Simulation summary

formula	case	method	remark	gallium 2p core-level binding energy minus its mean value in the film without defects [eV]
a-InGaZnO4 obtained at a quenching rate of 3 K ps⁻¹	Ga atom (neighbours O at 1.82, 1.84 and 1.96 Å; H at 1.72 and 1.76 Å; nearest metal Zn at 2.89 Å; 1.66 Å from the defect) at an O vacancy holding two H (charge 0; as two H on metals; the missing O was bonded to 2 In, 1 Ga and 1 Zn; nearest metals Ga at 1.7 Å, Zn at 2.0 Å, In at 2.2 Å, In at 2.6 Å and Zn at 3.3 Å)	LAK ΔSCF on r2SCAN geometries	not checked against measurements; a learned potential made the glass	-0.25